DFT results

compound  space group  functional  average Bader charge of Sr [e]  average Bader charge of Ni [e]  average Bader charge of Fe [e]  average Bader charge of O [e]
Sr2NiFeO6 (strontium nickel iron oxide)  Fm-3m, #225  r2SCAN+U  1.63  1.50  1.97  -1.12